Computed values

wurtzite-derived Mg₂SbN₃ | r²SCAN | effective mass of electrons: 0.23 mₑ
PTeS2 in P1 | PBEsol | effective mass of electrons: 0.44 mₑ
SiGeS₄ in P3̄m1, 1 + 1 superlattice | rVV10 | effective mass of electrons: 0.43 mₑ
NaCuBrI in P3m1 | r2SCAN+D4 | effective mass of electrons: 0.25 mₑ
copper(I) dicyanamide (CuC₂N₃) in Cmcm | r2SCAN+D3(BJ) | effective mass of electrons: 0.37 mₑ
WMo₃Te₄Se₄ in Pm | r2SCAN+D3(BJ) | effective mass of electrons: 0.51 mₑ
Sn₄SSe₃ in Pm | LDA | effective mass of electrons: 0.20 mₑ
KAuAl2O4 in P-6m2, 1 + 1 superlattice | PBEsol | effective mass of electrons: 0.73 mₑ